DFT results

* monoclinic ordered Mg0.6Zn0.4O (C2/m), neutral zinc monovacancy, 30-atom supercell: HSEsol calculated width of the largest electronic gap close to E_F 3.550 eV, calculated occupied-unoccupied gap 0.313 eV, total spin magnetic moment of the cell 2 Bohr magnetons, maximum spin magnetic moment on a single atom 0.404 Bohr magnetons